Simulation summary

GaN (space group P6_3mc, hexagonal), wurtzite structure, in uniaxial strain normal to (10-10), lateral lattice held; DFT-r2SCAN; separation of the gallium–nitrogen neighbours most extended by the load at 0% applied tensile strain 1.949 Å; separation of the gallium–nitrogen neighbours most extended by the load at 1.2% applied tensile strain 1.960 Å; separation of the gallium–nitrogen neighbours most extended by the load at 3% applied tensile strain 1.979 Å; separation of the gallium–nitrogen neighbours most extended by the load at 6% applied tensile strain 2.017 Å; separation of the gallium–nitrogen neighbours most extended by the load at 9% applied tensile strain 2.060 Å; separation of the gallium–nitrogen neighbours most extended by the load at 12% applied tensile strain 2.114 Å